Within r2SCAN+rVV10, the reaction (O)2ZrCl2* + H2O → (O)2ZrCl(OH)* + HCl (co-reactant's ligand exchange; following O-H* + ZrCl4 → O-ZrCl3* + HCl and then O-H* + O-ZrCl3* → (O)2ZrCl2* + HCl; the grafted Zr is bonded to two O and one OH of the surface) on amorphous SiO2 with 4.1 × 10¹⁴ OH groups/cm² (in-plane supercell area of 1.45 nm²) (remark: one patch of a glass that a learned potential made) is found to have an E_HOMO (slab, vs. vacuum, after reaction, any gas product removed) of -8.32 eV, a slab LUMO energy relative to vacuum after the reaction step (any gaseous product removed) of -2.41 eV and a Δμ_z per cell (z outward, surface after the step minus surface before, any gaseous product removed) of 0.03 e Å.